Au on Si's site next to interstitial F in diamond cubic Si (Fd-3m) (charge -1, spin 1/2, about Cs symmetry, nucleus: Si with 4 Si at 2.34 to 2.37 Å, 5.93 Å from the atom with the most spin, mean of 2 alike) was studied in r²SCAN on HSE06 geometries (remark: sensitive to the k-mesh; the isotropic part lacks core polarization), where its isotropic part of the ²⁹Si hyperfine tensor equals -28.7 MHz and its ²⁹Si dipolar hyperfine coupling T (A∥ = a_iso + 2T) equals -3.12 MHz.